HfTi2C2 (R-3m), interstitial Si atom (Si_i) by DFT-r2SCAN -> binding energy of one added Si atom 0.78 eV, volume that one added Si atom takes up 11.8 Å³, change of the cell's net moment with one Si atom added 1.49 μB
Pr3Ni6Si2 (Im-3m), (1 1 0) surface plane by RPBE -> adsorption energy of N by RPBE -1.35 eV
Ge4Se3S (P-1) by DD-r2SCANH with spin-orbit coupling -> excess of the least direct gap over the band gap by DD-r2SCANH 0.00 eV
CdAlSbTe (R3m) by HSEsol -> net moment 0.00 μB per atom
Mn2TiO4 (P4322) by DFT-HSE06 -> calculated least direct gap 2.97 eV, density 4.55 g/cm³, energy above competing phases -3 meV/atom [experiment: density = 4.49 g/cm³ (α, slowly cooled)]
Ca5CdO6 (C2/m) by DFT-r2SCAN -> shear modulus 75 GPa, Young's modulus 186 GPa
NaInTe2 (I4/mcm), elements: metals by r2SCAN+rVV10 -> energy of the cheapest swap of two unlike atoms 1.98 eV
YNiGe2 (Cmcm) by DFT-r2SCAN -> net moment 0.00 μB per atom
Ti3MoRe2 (Cmmm), (1 5 1) surface plane by DFT-r2SCAN -> work function 4.33 eV
Ca2Ga3 (Fdd2), (1 1 1) surface plane by DFT-r2SCAN -> surface energy 0.86 J/m²
Sr23LuSn4O32 (Cmmm) by r2SCANh -> net moment 0.00 μB per atom
YHf2B6 (P6/mmm), (11-26) surface by DFT-r2SCAN -> work function 3.55 eV
In4GeBi2Te (I-42m) by r2SCAN+rVV10 -> net moment 0.00 μB per atom
Ca3Tl2Ge3 (Pnma), (1 0 0) surface plane by DFT-r2SCAN -> surface energy 0.62 J/m²
As3TeSe2 (P-3m1) by r2SCAN+D4 -> volume 24.4 Å³ per atom
Hf3N (R-3c), interstitial S atom (S_i) by DFT-r2SCAN -> binding energy of one added S atom 1.71 eV, volume that one added S atom takes up 12.9 Å³, change of the cell's net moment with one S atom added 0.00 μB